1. Ge dangling bond (Ge_3≡Ge•) with added H near the GeO2/Ge(001) interface, 0.8 Å into the Ge from interface 1: HSE06 (remark: one site in one model; shallow levels aren't counted; a lower structure may be missing) stable charge across the gap of Ge 0.00 e